C on Te's site in free-standing monolayer 2H-MoTe2 / rev-vdW-DF2 (remark: not checked against measurements) / formation energy when neutral (from graphite and solid Te) 2.33 eV
P on S's site beside a vacancy of S in the same plane in free-standing monolayer 2H-MoS2 / HSE06 (remark: not checked against measurements) / formation energy when neutral (from black P and α-S) 4.86 eV
N on Se's site in free-standing monolayer WSe2 (2H) under 4% biaxial tension / r2SCAN+rVV10 (remark: a lower bound, as the guest's own compounds aren't counted; not checked against measurements) / defect formation energy in the neutral charge state, W-rich limit, N₂ gas as the N reservoir 0.79 eV / defect formation energy in the neutral charge state, Se-rich limit, N₂ gas as the N reservoir 1.53 eV
Si atom occupying the N lattice site of a freestanding h-BN single layer / rev-vdW-DF2 (remark: depends on the cell's size; not checked against measurements) / formation energy when neutral (from diamond-structure Si and N2 gas) 7.51 eV
Rh on W's site in free-standing monolayer 2H-WS2 / r2SCAN+rVV10 (remark: a lower bound, as the guest's own compounds aren't counted; not checked against measurements) / energy of formation when neutral, tungsten-rich, taking rhodium from its fcc crystal 3.79 eV / energy of formation when neutral, sulfur-rich, taking rhodium from its fcc crystal 1.24 eV
substitutional Sb on the Mo site in freestanding 2H-MoSe₂ monolayer / HSE06 (remark: a lower bound, as the guest's own compounds aren't counted; not checked against measurements) / Mo-rich formation energy for charge state q = 0, with antimony supplied from solid Sb 5.12 eV / Se-rich formation energy for charge state q = 0, with antimony supplied from solid Sb 2.81 eV